Calculated properties

NaCl-type CsF; r2SCANh; magnetization M 0.00 μB per atom
LiLaSn2 (Cmcm), no spin; r²SCAN; cell volume per atom 25.3 Å3/atom